Calculated properties

r2SCAN+rVV10 gives WCl$_{5}$ on the silanol-free α-quartz SiO$_{2}$(0001) surface terminated by Si–O–Si bridges (coverage 0.70 per nm², intact) a sum of the net atomic Bader charges over the adsorbate of 0.01 e, a vacuum energy level shift on adsorption of 0.16 eV and an absolute Hirshfeld spin moment of the adsorbate of 1.00 μ_B.
a mean-field microkinetic model on optB88-vdW//rev-vdW-DF2 (worse than guessing on published processes) predicts that B$_{2}$H$_{6}$-based thermal ALD of iridium on Ir(100) from the acetylacetonate precursor Ir(C$_{2}$H$_{4}$)$_{2}$(acac) (doses: 10 Pa for 2 s then 100 Pa for 10 s, with 5 s purges, acac: acetylacetonate) (remark: this model missed its lab check; the precursor already loosens a ligand as it lands; the model has no sink for the precursor's carbon, so any that stays limits growth; saturation is unsure, as dense layers rebuild the surface; no growth of Ir, with solid B2O3 favoured; that may be false, as this functional puts deposition too far uphill) has a net growth per cycle (GPC) of Ir at 100 °C of 0.00 atoms/nm².
DD-RSH-CAM predicts that a Rh substitutional on Si (RhSi) in zircon-type HfSiO$_{4}$ (remark: a further charge may be stable) has a lowest value of q among the stable charge states of -5 e.
transition-state theory on HSE06-D3(BJ)//r2SCAN+rVV10 with a ωB97M-V cluster correction gives the reaction Si-H* + PCl3 → Si-PCl2* + HCl (ligand exchange on a hydrogen-ended surface) on hydrogen-passivated Si(100)-2×1 surface with one H bonded to each dimer Si atom (1.18 nm² cell) (remark: not checked against measurements; a lower path may exist) a base-10 log of the elementary-step rate constant, in s⁻¹, from the adsorbed initial state at 300 °C of -7.6 and a base-10 log of the elementary-step rate constant, in s⁻¹, from the adsorbed initial state at 400 °C of -4.6.
HISS predicts that V_O + N near the interface of a-Al$_{2}$O$_{3}$ on a-InGa$_{3}$Zn$_{2}$O$_{8}$ (5.2 Å into the amorphous Al2O3 from interface 1) (remark: one site in one model; the defect moves or rebonds away from this site; includes a wider rearrangement of the stack; the same calculation in HSE06 missed its lab check) has a +5/+3 CTL referenced to the VBM of amorphous InGa$_{3}$Zn$_{2}$O$_{8}$ of 2.01 eV.
r2SCAN gives W-site Mo at the symmetric tilt grain boundary with (103) boundary plane and [010] tilt axis in C11b WSi$_{2}$ (one solute atom per 1.00 nm²) (remark: not checked against measurements) a ΔW$_{sep}$ per solute atom (Rice-Wang), solute at the most stable site of either fracture surface, negative for embrittlement of -0.19 eV, a ΔW$_{sep}$ (solute at its lowest-energy fracture-surface site) of -0.03 J/m2 and a free-surface segregation energy ΔE$_{seg}$^FS in WSi$_{2}$, relative to the solute on a substitutional bulk site, for the most stable site on either fracture surface (negative = segregation favored) of -0.22 eV.
r2SCAN+rVV10 predicts that a Mn substitutional on Sb (MnSb) in rhombohedral Sb$_{2}$Te$_{3}$ has a Q$_{Bader}$(Mn), q = -1 of 0.98 e.
r2SCAN predicts that Mg at the Ir(111)/β-Si$_{3}$N$_{4}$(0001) coincidence interface (substituting on the most open Ir site, one solute atom per 1.60 nm², matched at 25:3 surface cells, rotated by 30°, Si3N4 strained by 3.2% and 3.2%) (remark: not checked against measurements; an idealized interface, with no sites tried inside the Si3N4; the solute relaxes over 1 Å off that site) has a segregation energy relative to a substitutional site in bulk Ir (negative = favorable segregation) of -1.19 eV.
HSE06 ΔSCF on r2SCAN geometries predicts that the Si–Al complex (SiGe–AlGe) in argutite (GeO$_{2}$) (charge -1, atom: Al with 6 O at 1.89 to 1.91 Å, part of the defect) (remark: such values missed their lab check, which had only other elements) has an Al 2p core-level binding energy shift relative to substitutional Al on the Ge site in charge state -1 of 0.10 eV.
PBEsol on HSE06 geometries predicts that the Nb–La complex (NbHf–LaHf) in monoclinic HfO$_{2}$ (charge +1, spin 1/2, about C1 symmetry, nucleus: Hf with 7 O at 2.02 to 2.50 Å, 2.5 Å from the atom with the most spin) (remark: the isotropic part lacks core polarization) has a Hf-177 isotropic HFCC of -14.0 MHz and a dipolar ¹⁷⁷Hf hyperfine coupling constant T (A∥ = a$_{iso}$ + 2T) of -0.65 MHz.
HSE06 at r2SCAN's lattice predicts that the vacancy–N complex (VC–NC) in 3C-SiC [F$\bar{4}$3m] (3C polytype, charge 0, Cs symmetry, atom: the defect's N, with 3 Si as neighbours) has a largest wavenumber from the one-atom partial Hessian (rest of the lattice frozen) of 722 cm-1.
HSE06-D3(BJ)//r2SCAN+rVV10 predicts that the etch step *Al + *OH + HI(g) → *Al-I + H2O(g) (HI turning OH into H2O) on AlN(0001) with 75% of the top-layer Al atoms terminated by OH and 25% by H$_{2}$O (1.00 nm² cell) (remark: one edge is a state of the slab's back; the polar slab has an unscreened field; the surface is metastable, as it has a lower form) has a computed band gap of the thin slab before the reaction step, including surface states of 4.01 eV, a position of the slab's highest filled level prior to reaction, with the vacuum level set to zero of -7.56 eV and a slab LUMO energy vs. vacuum before the reaction step of -3.55 eV.
r2SCAN+rVV10//rev-vdW-DF2 gives CH$_{3}$CHOH on Rh(111) in the presence of preadsorbed EtCp (1.9 ligands/nm²) (1.57 nm² cell) (remark: the same calculation in rev-vdW-DF2 missed its lab check on clean surfaces; the slab's lower magnetic state isn't used) a reaction energy to form it from the gases CH$_{4}$, H$_{2}$O and H$_{2}$ of 1.62 eV.
r2SCAN gives the N–Cu complex (NAs–CuGa) in zincblende GaAs (in its lowest form at each charge) a relaxation volume (charge state -1, electron reservoir at the VBM) of -34.2 Å³, a ΔV$_{rel}$ (q = -1, E$_{F}$ = E$_{C}$) of -51.9 Å³, a lower bound over defect orientations of the formation energy change per unit tensile biaxial strain in the (001) plane, charge -1, Fermi level at VBM of 164 meV/%, a largest (most positive) strain derivative of the formation energy among defect orientations, (001) biaxial tension, charge state -1, Fermi level at the valence band maximum of 203 meV/%, a strain sensitivity of the defect formation energy under [110] uniaxial tensile stress, signed minimum over orientations (q = -1, Fermi level at VBM) of 63 meV/% and a max ∂E$_{form}$/∂ε for [110] uniaxial stress, tension positive, maximum taken over orientations, charge state q = -1, ε$_{F}$ = VBM of 136 meV/%.
B2GP-PLYP-D3(BJ)//ωB97X-D3(BJ) predicts that the gas-phase dissociation PtF(acac) → PtF + acac (acac: acetylacetonato) (remark: not checked against measurements) has a BDE(0 K) of 3.94 eV.
r2SCAN+rVV10 gives the reaction H2(g) + F* → H* + HF(g) (exchange with a surface group; the two bonds swap partners) at a surface Ge atom on Ge(001) surface with a 2×1 surface unit cell and F termination (2.56 nm² cell) a d(H–Ge) at the TS (bond formed) of 1.83 Å, a d(H–F) at the TS (bond formed) of 1.36 Å, a TS bond length of the H–H bond that is cleaved of 0.91 Å, a TS bond length of the Ge–F bond that is cleaved of 2.09 Å and a lower bound on the imaginary mode frequency at the first-order saddle point of 1003 cm-1.
HSE06 on r2SCAN geometries gives a Zn atom (bonded to 4 O; to 5 O without the defect; 3.11 Å from the defect) at interstitial H (charge -1; as a hydroxyl; nearest metals In at 2.5 Å, In at 2.5 Å, In at 2.7 Å, Zn at 2.8 Å and In at 2.9 Å) in amorphous indium zinc oxide with an atomic In:Zn ratio of 1:1 (remark: such values missed their lab check; a learned potential made the glass; it may ionize in a larger cell; metals trap two of the electrons, and in HSE06 such forms are almost never as stable as charge +1) a C_Q (e²qQ/h) of ⁶⁷Zn of 20.9 MHz.
DD-r2SCAN predicts that Sr on La's site in rhombohedral LaAlO3 [R-3c] (in its lowest form at each charge) (remark: rough, as the host's stress is far from linear; not checked against measurements) has a linear pressure coefficient of ε(0/-1) − E$_{VBM}$ of -4 meV/GPa and a d[E$_{C}$ − ε(0/-1)]/dP of -5 meV/GPa.
r2SCAN gives Os on Ti's site in rutile TiO2 [P42/mnm] (charge +4, atom: Ti with 6 O at 1.87 to 2.13 Å, 3.7 Å from the defect) a ground-state Bader charge of Ti of 2.34 e and a Δq$_{Bader}$(Ti) relative to the pristine bulk of 0.00 e.
LDA on r2SCAN+rVV10 geometries predicts that a free-standing (211) slab of antipolar orthorhombic (Pbca) Hf$_{0.5}$Zr$_{0.5}$O$_{2}$ with 5 cation layers (indexed on a 10.0 × 5.2 × 5.1 Å cell, Hf and Zr in alternate planes, with 4 × (O replaced by NH) on each face per 90 Å² cell) (remark: not checked against measurements; sensitive to the arrangement of H) has a magnitude of the vacuum-level step across the film of 0.04 eV.
optB86b-vdW on r2SCAN geometries predicts that La migration by the vacancy mechanism in RuSi [Pm-3m] (on Ru's site, paired with a vacancy of Ru) (remark: not checked against measurements; a lower resting form in this method isn't counted) has a solute–vacancy binding energy (positive = attractive) of 0.91 eV.
HSE06 gives the Ta–Ge complex (TaZr–GeZr) in monoclinic ZrO$_{2}$ (charge 0, spin 1/2, about C1 symmetry, nucleus: Zr with 7 O at 2.05 to 2.28 Å, 3.65 Å from the atom with the most spin) (remark: hardly checked against measurements for such a metal; this charge is never the stable one; the isotropic part is numerically unsure by about 3 MHz; the isotropic part lacks core polarization) an A(⁹¹Zr) principal value (smallest in magnitude) of -4.97 MHz, an A(⁹¹Zr) principal value (middle in magnitude) of -5.60 MHz and a zirconium-91 principal hyperfine coupling (largest in magnitude) of -9.55 MHz.
HISS gives a Si vacancy with added H near the interface of pseudomorphic Si0.75Ge0.25 on Si(001) (3.4 Å into the Si0.75Ge0.25 from interface 1) (remark: one site in one model; a nearby site is lower; a lower state of another sort isn't counted; not checked against measurements) a passivation energy ΔE$_{pass}$ w.r.t. molecular H$_{2}$ at E$_{F}$ − E$_{VBM}$ = E$_{g}$/2 in Si$_{0.75}$Ge$_{0.25}$ (< 0 if exothermic) of -0.99 eV.
LAK on r2SCAN geometries predicts that an O atom (bonded to 2 In and 2 Ga; 2.84 Å from the defect) at an O vacancy (charge 0; the missing O was bonded to 1 In and 2 Ga; nearest metals In at 1.5 Å, Ga at 1.8 Å, Ga at 2.5 Å, Ga at 3.0 Å and Ga at 3.6 Å) in amorphous indium gallium oxide with an atomic In:Ga ratio of 1:1 (remark: such values missed their lab check; a learned potential made the glass) has a ¹⁷O quadrupole coupling C_Q (eQV_zz/h) of 2.55 MHz.